CdCl2-type NiCl2 (R-3m), -1% biaxial strain in the (0001) plane by PBE+D3(BJ) -> net magnetic moment 0.67 μB/atom
Li2CoMn3O8 (#160) by vdW-DF-cx -> net magnetic moment 0.41 μB/atom
MnZrO3 (#161), -1% biaxial strain in the (0001) plane by DFT-PBE -> net magnetic moment 0.00 μB/atom
Mg2MnAlO5 (#46) by PBE+U -> net magnetic moment 0.44 μB/atom
NaKNiF4 (#107) by LDA+U -> net magnetic moment 0.29 μB/atom
EuHgCl4 (I41/a) by PBE+U -> net magnetic moment 1.17 μB/atom
Mn2NiO3 (#164), -2.4% uniaxial strain along [0001] by DFT-PBE (remark: doubtful: the cells may differ in a second way, such as a distortion that only some of them made, so their differences needn't come from the stated change) -> net magnetic moment 1.75 μB/atom
Sr4Fe4O11 (Cmmm), -1% uniaxial strain along [001] by DFT-PBEsol -> net magnetic moment 0.74 μB/atom
RuCoNi (#11), +0.5% biaxial strain in the (100) plane by DFT-PBEsol -> net magnetic moment 0.49 μB/atom
Mn3WP2As2 (#6), +1.2% biaxial strain in the (001) plane by DFT (LDA) -> net magnetic moment 0.65 μB/atom
MnCoPtNi (#47) by DFT-PBE -> net magnetic moment 1.42 μB/atom
MnGaGe (#129), +0.5% biaxial strain in the (100) plane by DFT (LDA) -> net magnetic moment 0.76 μB/atom; vs experiment: unstrained MnGaGe (Cu2Sb type, P4/nmm): saturation moment per atom = 0.553 μB
NiPO3, sheet, on the lattice of TiPO3 by DFT-PBEsol -> net magnetic moment 0.40 μB/atom
ZrCrN2 (#164) by DFT-HSE06 (remark: not the ground state) -> net magnetic moment 0.65 μB/atom
V2Sn3S8Se2 (#156) by DFT-r2SCAN -> net magnetic moment 0.14 μB/atom
ReCr2O6 (P42/mnm) by DFT-r2SCAN -> net magnetic moment 0.78 μB/atom
Pb2HfRuO6 (#225), +2.25% uniaxial strain along [110] by DFT-r2SCAN -> net magnetic moment 0.20 μB/atom
WFe (Cmmm), -2% uniaxial strain along [001] by DFT-PBEsol -> net magnetic moment 0.00 μB/atom
Ru3Co2Ni (P-3m1), on the lattice of Fe3Co2Ni by optB86b-vdW -> net magnetic moment 0.40 μB/atom
LiRh3Co2O8 (#160) by DFT-r2SCAN -> net magnetic moment 0.28 μB/atom
Lu2TiCoO6 (Fm-3m) by DFT-PBEsol -> net magnetic moment 0.09 μB/atom
NbV4MoC6 (#187) by DFT-PBEsol -> net magnetic moment 0.05 μB/atom
MoCrSb4 (#3), on the lattice of MoCrBi4 by DFT (LDA) -> net magnetic moment 0.00 μB/atom
CuCo2Ge2 (#51), +1.6% biaxial strain in the (100) plane by DFT (LDA) -> net magnetic moment 0.05 μB/atom